Calculations on the P$_{\mathrm{Te}}$ defect (5-fold site) in sodium platinum telluride Na$_{2}$PtTe$_{2}$ in Cmc2$_{1}$, #36 (substitution level 1/12) with r²SCAN yield a substitutional energy of 1.09 eV. With HSE, we obtain for the Ta$_{\mathrm{Cu}}$ (q = 0) defect in intermetallic TaIr$_{2}$Cu in P4/mmm, #123 (32-atom simulation cell, with respect to the elemental phases) (remark: doubtful: it includes the strain energy of another functional's geometry) a defect formation energy of -0.21 eV. Calculations on intermetallic PdAu$_{7}$ in Fm-3m, #225 with GGA-PBEsol yield a D(E) averaged from about 0.4 eV below to about 0.4 eV above E$_{F}$ of 0.280 states/eV per atom. With r2SCAN+SOC, we obtain for the Hf$_{\mathrm{Sr}}$ defect in strontium yttrium selenide Sr$_{4}$YSe$_{5}$ in I4/m, #87 (substitution level 1/16) a D(E) averaged from about 0.4 eV below to about 0.4 eV above E$_{F}$ of 0.251 states/eV per atom. Calculations on the (110) surface plane of intermetallic MgPd$_{5}$Ag$_{4}$ in P4/mmm, #123 (slab thickness = 4.5 Å) with r²SCAN yield a workfunction of 4.70 eV. Calculations on the (110) surface plane of intermetallic MgSc$_{2}$Hf in P4/mmm, #123 (slab thickness = 6.8 Å) with GGA-PBEsol yield a workfunction of 3.43 eV. With PET-OMAD-S (machine-learned potential), we obtain for Pb$_{5}$SSe$_{3}$Te in Cm, #8 a Voigt–Reuss–Hill shear modulus of 21.37 GPa, an isotropic Young's modulus in the Voigt–Reuss–Hill (VRH) scheme of 55.64 GPa, an isotropic Poisson ratio (VRH) of 0.302, a longitudinal sound velocity v$_{l}$ (polycrystalline) of 3.020 km s⁻¹, a polycrystalline transverse sound velocity of 1.609 km s⁻¹ and a Debye temperature from elastic wave velocities of 174.6 K. With r²SCAN, we obtain for the Sb$_{\mathrm{In}}$ defect in TlSe-type InGaTe$_{2}$ in I4/mcm, #140 (substitution level 1/8) (remark: doubtful: the cell's symmetry or starting geometry may have kept it from a lower structure) a substitutional energy of 1.78 eV. With HSE, we obtain for the Cl$_{\mathrm{O}}$ defect in NiC$_{4}$N$_{2}$H$_{8}$O$_{4}$ in C2/m, #12 (substitution level 1/8) a calculated maximum gap around the Fermi energy of 2.222 eV, a calculated gap between the highest occupied and lowest unoccupied levels of 2.222 eV, a total spin magnetic moment of the cell of 5 μ_B and a highest spin magnetic moment among all atomic sites of 1.703 μ_B. Calculations on the (100) surface plane of intermetallic BaMg$_{2}$AuAg in I4mm, #107 (slab thickness = 4.5 Å) with GGA-PBEsol (remark: doubtful) yield a D(E) averaged from about 0.2 eV below to about 0.2 eV above E$_{F}$ of 0.495 states/eV per atom. Calculations on Ta2RuNiSn2 in I-42d with GGA-PBEsol yield a volume per atom of 18.4 A^3/atom. Calculations on the V$_{\mathrm{Ga}}$ (q = 0) defect (11-fold site) in platinum gallium silicide Pt$_{6}$Ga$_{8}$Si in R-3, #148 (30-atom simulation cell, with respect to the elemental phases) with HSE (remark: doubtful: it includes the strain energy of another functional's geometry) yield a defect formation energy of 1.07 eV.